DFT results

Compound	Symmetry	System	Method	Remark	Top optical phonon [cm-1]
LaIrGa5	P4/mmm	on the lattice of LaCoGa5	r2SCAN	without LO-TO splitting	244
WScF₆	Fm3̄m	-	vdW-DF-cx	without LO-TO splitting	582
YAsTe	P4/nmm	at p = 3 GPa	r2SCAN	without LO-TO splitting	198
Cu₅Rh	Cmmm	-	r2SCAN	without LO-TO splitting	256
RuIrLa₄Ca₄	I4/mmm	ε_biax = -1% in the (001) plane	PBEsol	without LO-TO splitting	216
Ir₅Ru	Cmmm	-	MACE-MPA-0 (machine-learned potential)	without LO-TO splitting	191
CdRbSbBr₃Cl₃	P1	under uniaxial strain of -1.6% in the [100] direction	PBEsol	without LO-TO splitting	228
MoZrSe₄	P6̄m2	-	GFN1-xTB (tight binding)	doubtful: it relaxed to a cell whose proportions differ from the given one's by over 8%; without LO-TO splitting	265